When a (110)-oriented surface of cubic cadmium sulphide (space group F-43m) (thickness t = 8.4 Å) is calculated with DFT-PBE, the electron affinity χ is 4.4 eV. When CdS (P63mc) is measured, the electron affinity is 4.5 eV (approximate value).

We ran DFT-PBEsol on RuPd (space group P4/mmm) and found that its B<sub>0</sub> is 273 GPa.

When a (11-20)-oriented surface of PbSnSeTe (space group R3m) (thickness t = 6.7 Å) is calculated with LAK, the electron affinity χ is 3.9 eV.

When In2Ga2BAlAs6 (space group Cm) is calculated with optB88-vdW, the formation energy per atom is -0.2 eV atom⁻¹.

When O replacing C (O<sub>C</sub>) in HfZrCN (space group R3m) (1 of 7 replaced) is calculated with DFT-PBE (remark: doubtful), the energy of substitution is -3.2 eV.

We ran DFT (LDA) on Ti<sub>2</sub>GaAs<sub>3</sub> (space group P-6m2) and found that its near-Fermi-level density of states (DOS, window half-width ≈ 0.4 eV) is 0.618 states/eV per atom.

We ran WC on a (111)-oriented surface of body-centered cubic tungsten (thickness t = 14.6 Å) and found that its near-Fermi-level density of states (DOS, window half-width ≈ 0.2 eV) is 0.434 states/eV per atom.

We ran DFT (r2SCAN) on ordered In<sub>0.5</sub>Al<sub>0.5</sub>As (space group R3m) (-1.2% biaxial epitaxial strain on (0001), i.e. {111} referred to the cubic parent cell) and found that its computed maximum gap around the Fermi energy is 0.898 eV and its computed E<sub>gap</sub> (HOMO-LUMO) is 0.898 eV.

We ran DFT-PBEsol on AgAl<sub>3</sub> (space group C2/m) and found that its smallest interatomic separation is 2.737 Å.

When TaNb<sub>2</sub>WO<sub>8</sub> (space group P-1) is calculated with DFT (LDA) (remark: doubtful: it includes the strain energy of another functional's geometry), the ΔH<sub>mix</sub> relative to Nb<sub>3</sub>WO<sub>8</sub> (C2/m) and Ta<sub>3</sub>WO<sub>8</sub> (C2/m) is -1.111 meV/atom.

We ran DFT-PBE on the (11-20) surface of CdZnTe2 (space group R3m) (9.0 Å film) and found that its mean nearest-neighbour distance is 2.681 Å, its film thickness measured between the outermost atomic centers is 7.519 Å and its smallest interatomic separation is 2.618 Å.

When Al2CS (space group R-3m) is calculated with PET-OMAD-S (machine-learned potential), the C44 is 83.61 GPa, the ν<sub>VRH</sub> is 0.189, the polycrystalline longitudinal elastic wave velocity v<sub>l</sub> is 9.598 km/s, the transverse wave speed c<sub>T</sub> in a polycrystalline solid is 5.946 km/s and the Debye temperature from elastic wave velocities is 852.4 K.

When a (010)-oriented surface of Si<sub>2</sub>GeN<sub>4</sub> (space group P2<sub>1</sub>/m) (thickness t = 7.5 Å) is calculated with DFT-PBE, the ionization potential (IP) is 5.8 eV.

We ran AM05 on the neutral Kr interstitial (Kr<sub>i</sub>) in Sn<sub>2</sub>Si<sub>3</sub>C<sub>4</sub>Ge (space group Cm) (30-site supercell) and found that its near-Fermi-level density of states (DOS, window half-width ≈ 0.4 eV) is 0.122 states/eV per atom.

We ran DFT-PBE on Zr replacing Al (Zr<sub>Al</sub>) in In<sub>2</sub>GaAlO<sub>6</sub> (space group R3) (1 of 4 replaced) and found that its unit-cell edge length a is 5.294 Å, its lattice parameter c is 14.41 Å, its ⟨d⟩ from the doped site to its 6 NNs is 2.104 Å and its ΔV/V (per-atom volumes) is 3.927 %.

We ran DFT-PBE on ordered PdSe<sub>0.75</sub>S<sub>1.25</sub> (space group R3) and found that its near-Fermi-level density of states (DOS, window half-width ≈ 0.4 eV) is 0.581 states/eV per atom.

When a (110)-oriented surface of chalcopyrite copper aluminum disulfide (thickness t = 3.8 Å) is calculated with DFT (LDA), the computed energy gap is 2.7 eV. Experimentally, bulk CuAlS2 (chalcopyrite, I-42d) has a band gap of 3.5 eV (direct).

We ran DFT-PBE on In2AlGaP3As (space group Pm) and found that its cell volume per atom is 24 Å³ per atom.

We ran DFT-PBE on a neutral C monovacancy (V<sub>C</sub>) in cubic dititanium carbide (24-site supercell) and found that its near-Fermi-level density of states (DOS, window half-width ≈ 0.4 eV) is 0.745 states/eV per atom.

When Mg2BeB2O6 (space group Pnn2) is calculated with DFT-PBEsol, the cell volume per atom is 8 Å³ per atom.

When B replacing Si (B<sub>Si</sub>) (next to 1 C) in Si<sub>7</sub>C (space group P-43m) (1 of 28 replaced) is calculated with DFT-PBE (remark: doubtful: it includes the strain energy of another functional's geometry), the energy of substitution is 0.8 eV.

We ran DFT-PBE on a (110)-oriented surface of MoNiSi (space group F-43m) (thickness t = 7.9 Å) and found that its magnetic moment per atom is 0.2 Bohr magnetons per atom.

We ran MACE-MPA-0 (machine-learned potential) on ordered Hf<sub>0.5</sub>Ti<sub>0.5</sub>Si<sub>2</sub> (space group Amm2) and found that its formation energy per atom is -0.6 eV atom⁻¹.

When a 2D sheet of NbW<sub>3</sub>S<sub>8</sub> (space group Cm) (2 layers thick) is calculated with DFT (LDA), the vacuum work function is 6.0 eV.